Compound, Symmetry, Case, Method, Remark, Result, experiment
VFeAs₂O₈F₂, "P1̄, No. 2", -, PET-OMat-S (machine-learned potential), -, compression modulus 51 GPa, -
ZnKRbSe, "F4̄3m, No. 216", -, r2SCAN meta-GGA, -, volume 32.5 A^3/atom, -
CuAl2-type In₂Ag, -, "ε_[110] = +1.5%, uniaxial", HSE06 hybrid DFT, -, calculated band-gap energy 0.00 eV, "unstrained In2Ag (C16, I4/mcm): band gap 0 eV (a metal, no gap)"
BiGaS₄, "Cmmm, No. 65", -, DFT (PBEsol), -, D(E) averaged from about 0.2 eV below to about 0.2 eV above E_F 0.635 states/eV per atom, -
rubidium fluoride, "R3m, No. 160", -, HSE06+BSE, -, lowest direct exciton binding energy 1.402 eV; optical gap (lowest bright exciton) 6.018 eV; index of refraction at 589 nm (excitons included) 1.510, "RbF (Fm-3m): exciton binding energy 0.8 eV (tightly bound (Frenkel) exciton), refractive index 1.398 (at 589 nm)"
Pb₄PdPt, "P4/mmm, No. 123", -, r2SCAN meta-GGA, -, volume 25.6 A^3/atom, -
Co3PtNi2, I41/amd, "+2.4% biaxial strain in the (001) plane, other dimensions held", EAM (force field), -, strain energy 15.51 meV/atom; average in-plane stress (σ_xx + σ_yy)/2 (tensile > 0) 8.547 GPa, -
C6H6In2F2O4, P-1, -, ωB97X, -, "calculated direct gap E_g,dir 9.365 eV", -
SnNiRe, "P4̄3m, No. 215", under an applied pressure of 5 GPa, DFT (PBEsol), -, D(E) averaged from about 0.4 eV below to about 0.4 eV above E_F 0.978 states/eV per atom; spin polarisation near the Fermi level 0.51 %; highest spin magnetic moment among all atomic sites 0.107 μ_B, -
PtNbSTe₃, "P3m1, No. 156", -, DFT-LDA, doubtful: it includes the strain energy of another functional's geometry, formation energy per atom -0.43 eV per atom, -
BiCoRbCl₆, "P312, No. 149", "collinear AFM, moments changing sign from one (101̄1) plane to the next", r2SCAN meta-GGA, -, density 3.315 g/cm³; mean NN distance 2.578 angstrom, -
Li2BeSiTe4, P1, -, BEEF-vdW, doubtful: it includes the strain energy of another functional's geometry, energy relative to the I4̄ ordering 95.55 meV/atom, -